Computed values

Mn [Im-3m] by DFT-PBEsol (remark: not the ground state) -> N(E) within ~0.2 eV of E_F 2.018 states/eV per atom, Fermi-surface average of v_F 2.886 10⁵ m/s, electron spin polarization in an energy window around E_F 36.78 %, Hill-averaged shear modulus G_H 51.82 GPa, E_Hill 145.7 GPa, C11 266.6 GPa; vs measured: Mn (α, I-43m): shear modulus 79.5 GPa, Young's modulus 198 GPa